Simulation summary

GeB4O7 [Pmn2_1] by DFT (r2SCAN) → rms displacement of O along the a axis at 298 K 0.062 Å, rms displacement u_rms of O along [010] at T = 298 K 0.064 Å, 298 K rms displacement ⟨u_c²⟩^(1/2) of oxygen atoms 0.062 Å
Cs2PtH4 [P42/mnm] by DFT (r2SCAN) → 298 K rms displacement ⟨u_c²⟩^(1/2) of cesium atoms 0.196 Å, u_rms,⊥c(Cs, 298 K) 0.182 Å, 298 K rms displacement ⟨u_c²⟩^(1/2) of platinum atoms 0.172 Å, u_rms,⊥c(Pt, 298 K) 0.157 Å, 298 K rms displacement ⟨u_c²⟩^(1/2) of hydrogen atoms 0.219 Å, u_rms,⊥c(H, 298 K) 0.238 Å